Computed values

| compound | symmetry | system | functional | remark | result |
|---|---|---|---|---|---|
| elementary step CHOH* + * → COH* + H* on Ru(10-11) | - | - | rev-vdW-DF2 | - | C-H distance in the transition state (breaking bond) 1.44 Å; magnitude of the transition state's imaginary frequency (rigid slab) 448 cm-1; net Bader charge on the adsorbate in the transition state -0.35 e |
| vapor-phase conversion of TaF<sub>5</sub> and SiH(CH<sub>3</sub>)<sub>3</sub> into TaHF<sub>4</sub> and SiF(CH<sub>3</sub>)<sub>3</sub> by exchange of ligands | - | - | r2SCAN-D4//ωB97X-D3(BJ) | not checked against measurements | activation enthalpy at 298 K (from separated reactants, singlet path) 44.3 kJ/mol |
| InGaZnO<sub>4</sub> quenched into the amorphous state at 3 K ps⁻¹ | - | Zn atom (bonded to 4 O; 3.24 Å from the defect) at interstitial H (charge +1; as a hydroxyl; nearest metals Ga at 2.3 Å, Zn at 2.4 Å, Zn at 2.5 Å, Ga at 2.6 Å and Zn at 3.2 Å) | LAK on r2SCAN geometries | such values missed their lab check; a learned potential made the glass | quadrupole coupling C_Q of ⁶⁷Zn 15.4 MHz |
| the reaction MoF6(g) + 3/2 N2H4(g) → Mo(s) + 3/2 N2(g) + 6 HF(g) | - | - | RPBE//rev-vdW-DF2 | this method missed its lab check, putting depositions too far uphill | electronic reaction energy 0.53 eV; reaction free energy with each gas at 1 bar (200 °C) -3.17 eV; reaction free energy with each gas at 1 bar (300 °C) -3.87 eV; reaction free energy with each gas at 1 bar (400 °C) -4.57 eV |
| Ge dangling bond with three Ge back-bonds in the near-interface region of Ge(001) covered by SiO<sub>2</sub> | - | 0.7 Å into the Ge from interface 1, total charge +1, reaction: Ge-H + H in a bond of the channel → bare Ge + H2 | HISS + transition-state theory with a kT/h prefactor | one path at one site in one model; not checked against measurements | log10 of the zero-point-corrected forward rate per second (at 125 °C) 1.2; log10 of the zero-point-corrected forward rate per second (at 400 °C) 6.2; log10 of the zero-point-corrected reverse rate per second (at 125 °C) 3.0; log10 of the zero-point-corrected reverse rate per second (at 400 °C) 7.3 |
| AlN with 27.1% cation-site Sc doping in the layered-hexagonal (h-BN-type) phase, layers held planar | - | Al<sub>35</sub>Sc<sub>13</sub>N<sub>48</sub> SQS supercell, one configuration, coherent with wurtzite (0001) at -1% biaxial strain | r2SCAN | not checked against measurements | lattice constant a 3.199 Å; lattice constant c 4.539 Å |
| decomposition of adsorbed SiH<sub>3</sub>SiH<sub>2</sub> to adsorbed SiH<sub>3</sub> and adsorbed SiH<sub>2</sub> on the W(110) surface | - | - | rev-vdW-DF2 | not checked against measurements; an adsorbate has partly split | reaction energy (each species adsorbed separately) -0.12 eV |
| CaZn<sub>2</sub> | Imma, No. 74 | r2SCAN-optimized geometry with lattice parameters a < b < c | PBEsol | - | ballistic conductance per area (across the (111) plane) 0.518 ×10¹⁵ S/m² |
| HfO<sub>2</sub>(-111) (monoclinic, fluorinated, F coverage 18.3 nm⁻²) | - | C atom (bonded to 3 H and N; one of 8 alike) of intact adsorbed Hf(NMe2)4, areal coverage of 0.76 per square nanometer | PBEsol ΔSCF on r2SCAN+rVV10 geometries | not checked against measurements; the surface is metastable, as it has a lower form; a bond of the surface opens | core-level C 1s binding-energy shift (relative to C bonded to 3 H and N in gaseous Hf(NMe2)4) 1.36 eV |
| diamond cubic Si | - | Zr in an interstitial position (Zr<sub>i</sub>), charge +1, spin 3/2, about Td symmetry, nucleus: Si with 4 Si at 2.34 to 2.36 Å, 4.54 Å from the atom with the most spin, mean of 12 alike | r2SCAN on HSE06 geometries | the isotropic part lacks core polarization | isotropic ²⁹Si hyperfine coupling a -4.20 MHz; axial ²⁹Si hyperfine coupling b (A∥ = a + 2b) -0.10 MHz |
| Ir | Fm-3m, No. 225 | freestanding 1.16-nm-thick (100)-oriented thin film, 6 layers of atoms, upper face decorated with ordered chlorine adatoms at an areal density of 6.7 nm⁻² | PBEsol on rescaled r2SCAN geometries | this method missed its lab check on elements' work functions | work function (mean of the top and bottom faces) 5.51 eV |
| amorphous mixed oxide of indium, gallium and zinc in the atomic proportions 4:2:3 | - | O atom (bonded to 2 In, 1 Ga and 1 Zn; 3.26 Å from the defect) at an O vacancy (charge 0; the missing O was bonded to 3 In and 1 Zn; nearest metals Zn at 1.8 Å, In at 2.1 Å, In at 2.6 Å, In at 2.7 Å and Ga at 3.1 Å) | r2SCAN | such values missed their lab check; a learned potential made the glass | quadrupole coupling C_Q of ¹⁷O -2.89 MHz; field-gradient asymmetry η 0.59 |
| Si–N bond-breaking reaction between H<sub>3</sub>PO<sub>4</sub> and Si(NHSiH<sub>3</sub>)<sub>3</sub>-NH<sub>2</sub> (silicon nitride in the cluster approximation) under aqueous conditions | - | 3 added explicit waters, c(etchant) = 1 mol/L, along the associative path | ωB97M-V/SMD//B3LYP-D4 | this method missed its lab check | electronic energy of the product complex relative to the separated reactants -155.5 kJ/mol |
| an isolated pair of neutral Ti and Lu atoms | - | lowest electronic state found, classical scattering by the repulsive part of the potential, by centre-of-mass energy | scalar-relativistic r2SCAN | not checked against measurements | momentum-transfer cross section (at 100 eV) 3.99 Å²; momentum-transfer cross section (at 300 eV) 2.54 Å²; momentum-transfer cross section (at 1000 eV) 1.44 Å²; momentum-transfer cross section (at 3000 eV) 0.769 Å² |
| clean Cu(111) surface | - | reaction HfCl4 → HfCl3* + Cl* at a full inhibitor layer of acetylacetone (enol) (bound by Hacac → C5H7O2* + ½ H2; 2.7 per nm²), surface cell area 1.48 nm², p = 10 Pa | transition-state theory on optB88-vdW//r2SCAN+rVV10 | not checked against measurements; the inhibitors move aside, over an unknown barrier; with estimated vibrations | log10 of the net rate per site in s⁻¹, ignoring competing reactions (150 °C) 4.2; log10 of the net rate per site in s⁻¹, ignoring competing reactions (250 °C) 4.1; log10 of the net rate per site in s⁻¹, ignoring competing reactions (350 °C) 4.0 |
| the gas-phase dissociative ionization e⁻ + As(OMe)2 → As(OMe)⁺ + OCH3 + 2 e⁻ | - | - | ωB97M-V//ωB97X-D3(BJ) | not checked against measurements | thermochemical threshold energy at 0 K 10.95 eV |
| N on O's site in amorphous In-Ga oxide (In:Ga = 1:5) | - | at an O site originally bonded to Ga at 1.84 Å, Ga at 1.84 Å, Ga at 1.92 Å, Fermi level at the conduction band minimum, against ½N2 and ½O2 | HSE06 | a learned potential made the glass; not checked against measurements, and a related check on crystals missed; one site in one model | formation energy (charge -1) 3.10 eV |
| beta-N<sub>4</sub>Si<sub>3</sub> | - | N vacancy (VN), charge -2, spin 1/2, on the N site with 3 Si at a mean 1.74 Å, about Cs symmetry, nucleus: N with 3 Si at 1.73 to 1.74 Å, 3.4 Å from the atom with the most spin, mean of 2 alike | HSE06 | - | net p spin on the atom (in its PAW sphere) 0.006 electrons |
| 3C-CSi | F-43m, No. 216 | F in an interstitial position (F<sub>i</sub>), q = +1, n<sub>def</sub> = 1 × 10²⁰ cm⁻³, no scattering by free carriers | HSE06 (partly with r2SCAN force constants) + T-matrix and Boltzmann transport | the same calculation in r2SCAN missed its lab check on dopants that give free carriers; the defect's scattering is probably a little low; from a small supercell, whose images affect the defect strongly; rough, as an atom is too loosely held to be harmonic | mean phonon-defect scattering rate from the force-constant change alone (2 THz) 0.039 ns⁻¹; mean phonon-defect scattering rate from the force-constant change alone (3 THz) 0.29 ns⁻¹; mean phonon-defect scattering rate from the force-constant change alone (4 THz) 2.0 ns⁻¹; mean phonon-defect scattering rate from the force-constant change alone (6 THz) 110 ns⁻¹; mean phonon-defect scattering rate from the force-constant change alone (8 THz) 87 ns⁻¹; mean phonon-defect scattering rate from the force-constant change alone (12 THz) 55 ns⁻¹ |
| amorphous mixed oxide of indium, gallium and zinc in the atomic proportions 5:1:3 | - | O atom (bonded to 2 In and 2 Zn; 3.33 Å from the defect) at interstitial H (charge +1; as a hydroxyl; nearest metals In at 2.3 Å, In at 2.5 Å, In at 2.6 Å, Ga at 2.6 Å and In at 3.2 Å) | HSE06 on r2SCAN geometries | such values missed their lab check; a learned potential made the glass | quadrupole coupling C_Q of ¹⁷O -2.78 MHz |
| β-ZrF4(-111) | - | top Zr atom (originally bonded to 6 F) carrying 1 HCOO (the surface has 1 F fewer), 1.80 nm² cell | r2SCAN+rVV10 | - | Bader charge of the Zr atom 2.85 e; total Bader charge of the ligands -0.65 e; outward displacement of the Zr atom 0.13 Å; length of the Zr atom's shortest bond to the surface 2.08 Å; number of the Zr atom's remaining bonds to the surface 4 |
| water-induced Si–Si bond scission in the SiH<sub>2</sub>(OH)-SiF<sub>3</sub> cluster model of silicon in aqueous solution | - | 3 additional explicit water molecules, pure water, associative mechanism | ωB97M-V/SMD//B3LYP-D4 | this method missed its lab check; the vibrations don't confirm a saddle | electronic energy of the first transition state relative to the separated reactants (Si-O forms) -20.5 kJ/mol |
| amorphous In-Ga oxide (In:Ga = 1:2) | - | Ga atom (bonded to 4 O; 3.27 Å from the defect) at interstitial H (charge -1; as H on metal; nearest metals Ga at 1.5 Å, Ga at 2.1 Å, In at 2.8 Å, Ga at 2.8 Å and In at 2.9 Å) | HSE06 on r2SCAN geometries | such values missed their lab check; a learned potential made the glass; usually not the lowest form at this charge | quadrupole coupling C_Q of ⁷¹Ga 14.1 MHz |
| Hf(OMe)4 adsorbed on α-cristobalite SiO2(101) with 4.9 single silanols per nm² | - | adsorbed without dissociation, 0.61/nm² | ωB97M-V//r2SCAN+rVV10 | the same calculation in r2SCAN+rVV10 missed its lab check; counts from the monomer, though the vapour can be largely dimers | adsorption energy (negative if bound) -1.54 eV |